Computed values

* CdTiO3 (space group Pna21): r2SCAN+rVV10 formation energy -2.58 eV/atom [measured: CdTiO3 (phase not stated): formation enthalpy = -1231.8 kJ/mol (298 K)]
* KLiSi2O5 (space group P21): r2SCAN meta-GGA formation energy -2.80 eV/atom
* chalcopyrite CaGeN2: r2SCANh formation energy -0.80 eV/atom
* In1 N1 Ti1 Zr1 (space group P-3m1): HSE06 hybrid DFT formation energy -1.14 eV/atom
* hexagonal Laves phase HfFe2: r2SCAN meta-GGA formation energy -0.24 eV/atom
* 1T-NiTe2: vdW-DF-cx formation energy -0.25 eV/atom [measured: formation enthalpy = -21 kcal/mol (298 K)]
* Ag1 Cu1 Hg1 Se4 Sn1 (space group I-4): r2SCAN meta-GGA formation energy -0.30 eV/atom
* Co3 Ni8 (space group C2/m): r2SCAN meta-GGA formation energy 0.00 eV/atom
* Al1 Cs1 O2 (space group Fd-3m): HSE06 hybrid DFT formation energy -2.59 eV/atom
* As1 In1: HSE06+D3 formation energy -0.29 eV/atom [measured: formation enthalpy = -58.6 kJ/mol (298 K)]
* Pd1 Si1 Th1 (space group P6_3mc): DFT (PBEsol) formation energy -0.96 eV/atom
* Al1 Fe2 Re1 (space group P4/mmm): r2SCAN meta-GGA formation energy -0.14 eV/atom
* Al16C8SeS7 (space group I-4): r2SCANh formation energy -0.72 eV/atom
* AgCuIn2Te4 (space group I-42m): r2SCAN+rVV10 formation energy -0.32 eV/atom
* Y12Ni6Sn (space group Im-3): r2SCAN meta-GGA formation energy -0.38 eV/atom
* TaNi2Se2S (space group P21/m): r2SCAN+rVV10 formation energy -0.65 eV/atom
* Bi1 Mg5 Pd6 (space group Cmmm): r2SCAN meta-GGA formation energy -0.62 eV/atom
* Ca3Ga3Si2 (space group Cmcm): r2SCAN meta-GGA formation energy -0.48 eV/atom
* Mn1 Pd5 (space group P-62m): r2SCAN meta-GGA formation energy -0.23 eV/atom
* MgHgTe2 (space group R3m): HSE06+D3 formation energy -0.57 eV/atom
* Cu8Al7O13(BO3) (space group R3m), no spin: B3LYP formation energy -2.23 eV/atom
* Sc2 Tc1 (space group I4/mmm): r2SCAN meta-GGA formation energy -0.20 eV/atom
* Er1 Si1 Ta1 (space group P4/nmm): DFT (PBEsol) formation energy -0.64 eV/atom
* Bi1 Lu5 Pd2 (space group I4/mcm): r2SCAN+rVV10 formation energy -0.73 eV/atom